Crystal; System; Theory; Remark; Result
β-SiC; Ni_Si center, 3C polytype, charge -1, spin 3/2, about Td symmetry, nucleus: C with 4 Si at 1.88 to 1.90 Å, 4.76 Å from the atom with the most spin, mean of 12 alike; r²SCAN on HSE06 geometries; in a test radical the isotropic part was over 25% off the all-electron value; "isotropic ¹³C hyperfine coupling a 4.50 MHz; axial ¹³C hyperfine coupling b (A∥ = a + 2b) 0.83 MHz"
diamond (C); Mg_C-V_C associate, charge -3, spin 1/2, about Ci symmetry, nucleus: C with 4 C at 1.53 to 1.55 Å, 2.42 Å from the atom with the most spin, mean of 4 alike; PBEsol on HSE06 geometries; not a gapped ground state in this method; "isotropic ¹³C hyperfine coupling a 6.97 MHz; axial ¹³C hyperfine coupling b (A∥ = a + 2b) 1.36 MHz; net spin on the atom (in its Voronoi cell) 0.010 electrons"